Calculated properties

crystal  symmetry  case  functional  lowest zone-center optical phonon frequency (negative if imaginary) [1/cm]
W3Ru intermetallic  Immm  on the lattice of V3Ru  r2SCAN meta-GGA  126.7